Computed values

r2SCAN meta-GGA run on tetragonal Ac3Bi2Sb (actinium bismuth antimonide) in P4/nmm, tetragonal finished: net magnetic moment μ = 0.00 μB per atom